Compound & Symmetry & Case & Functional & Mean atomic volume [Å³/atom] \\
\hline
Ni2InBi & Pmn21, orthorhombic & (010) in-plane biaxial strain of +4.5% & DFT-PBE & 18.3 \\